Computed values

At the DFT-LDA level, C10H4N2S2 in P21/c shows a calculated direct band gap of 1.805 eV.
At the SCAN+rVV10 level, Ca4NiS6 in R-3c shows a calculated direct band gap of 0.529 eV.
At the r²SCAN level, Br3TlYb in Pm-3m (remark: 4f levels left out) shows a calculated direct band gap of 4.158 eV.
At the PBE0 level, C6H4FNO2 in P1 (external pressure of 2 GPa) shows a calculated direct band gap of 4.810 eV.
According to GGA-PBEsol, BaMg2O7Si2 in C2/c has a calculated direct band gap of 4.740 eV.
According to rVV10, C5H5Br3GaN in P21/c has a calculated direct band gap of 3.467 eV.
At the DFT-LDA level, Ge4Si3 in R3m shows a calculated direct band gap of 0.649 eV.
According to HSE, CdPb3S3Se in R3m has a calculated direct band gap of 1.146 eV.